Computed values

r²SCAN run on low-density amorphous structure of InGaZnO4 at 4.75 grams per cubic centimetre, O atom (bonded to 1 In, 1 Ga and 2 Zn; 3.30 Å from the defect) at an O vacancy (charge +2; the missing O was bonded to 1 In and 2 Ga; nearest metals In at 2.5 Å, Ga at 2.6 Å, Ga at 2.8 Å, Zn at 3.3 Å and Zn at 3.3 Å) (remark: such values missed their lab check; a learned potential made the glass; the sign means little, as η is near 1) finished: ¹⁷O quadrupolar coupling constant C_Q = -2.42 MHz, asymmetry ηQ of the quadrupole coupling tensor = 0.92
LAK on r²SCAN geometries run on a-InZnO (In:Zn = 1:3), O atom (bonded to 2 In and 2 Zn; to 2 In and 1 Zn without the defect; 3.36 Å from the defect) at an O vacancy (charge 0; the missing O was bonded to 1 In and 3 Zn; nearest metals Zn at 1.7 Å, In at 1.9 Å, Zn at 2.1 Å, Zn at 2.4 Å and Zn at 3.2 Å) (remark: such values missed their lab check; a learned potential made the glass; it may ionize in a larger cell; the sign means little, as η is near 1) finished: ¹⁷O quadrupolar coupling constant C_Q = 3.93 MHz
HSE06 on r²SCAN geometries run on amorphous In-Ga-Zn oxide (In:Ga:Zn = 5:1:6), O atom (bonded to 4 Zn; 3.41 Å from the defect) at an O vacancy (charge +2; the missing O was bonded to 2 In and 2 Zn; nearest metals Zn at 2.0 Å, Zn at 2.4 Å, In at 2.4 Å, In at 2.7 Å and Zn at 3.0 Å) (remark: such values missed their lab check; a learned potential made the glass) finished: ¹⁷O quadrupolar coupling constant C_Q = 1.51 MHz
LAK on r²SCAN geometries run on a-InGaZnO (In:Ga:Zn = 5:1:3), O atom (bonded to 3 In at 2.08 to 2.14 Å), defect-free, quenched sample 4 (remark: such values missed their lab check; a learned potential made the glass; the sign means little, as η is near 1) finished: ¹⁷O quadrupolar coupling constant C_Q = -4.54 MHz
r²SCAN run on a-InGaZnO (In:Ga:Zn = 4:2:3), O atom (neighbours Ga at 1.81 Å (which has 4 O), Zn at 1.90 Å (4 O), Zn at 1.91 Å (4 O); 3.33 Å from the defect) at an O vacancy holding one H (charge +1; as H on metal; the missing O was bonded to 3 In and 1 Zn; nearest metals In at 1.9 Å, Zn at 2.0 Å, In at 2.5 Å, In at 3.1 Å and Zn at 3.5 Å) (remark: such values missed their lab check; a learned potential made the glass) finished: ¹⁷O quadrupolar coupling constant C_Q = 4.67 MHz, asymmetry ηQ of the quadrupole coupling tensor = 0.80
LAK on r²SCAN geometries run on a-InGaZnO (In:Ga:Zn = 1:2:1), O atom (bonded to 1 In, 1 Ga and 2 Zn; 3.97 Å from the defect) at an O vacancy holding one H (charge +1; as H on metal; the missing O was bonded to 1 In, 1 Ga and 1 Zn; nearest metals Ga at 1.7 Å, Zn at 1.9 Å, In at 2.9 Å, Zn at 3.5 Å and Ga at 3.5 Å) (remark: such values missed their lab check; a learned potential made the glass; includes a lasting rearrangement of the glass) finished: ¹⁷O quadrupolar coupling constant C_Q = 2.49 MHz
r²SCAN run on a-InGaZnO (In:Ga:Zn = 1:1:2), O atom (bonded to 1 In and 3 Zn; 3.55 Å from the defect) at interstitial H (charge +1; as a hydroxyl; nearest metals Zn at 2.4 Å, Zn at 2.6 Å, Zn at 2.9 Å, In at 2.9 Å and In at 3.4 Å) (remark: such values missed their lab check; a learned potential made the glass; the sign means little, as η is near 1) finished: ¹⁷O quadrupolar coupling constant C_Q = 1.15 MHz, asymmetry ηQ of the quadrupole coupling tensor = 1
HSE06 on r²SCAN geometries run on a-InGaZnO (In:Ga:Zn = 3:1:2), O atom (bonded to 1 In and 2 Ga; to 1 In and 3 Ga without the defect; 2.12 Å from the defect) at an O vacancy (charge 0; the missing O was bonded to 2 In and 1 Ga; nearest metals In at 1.7 Å, In at 2.3 Å, Ga at 2.4 Å, Ga at 3.1 Å and Zn at 3.5 Å) (remark: such values missed their lab check; a learned potential made the glass; it may ionize in a larger cell) finished: ¹⁷O quadrupolar coupling constant C_Q = 3.77 MHz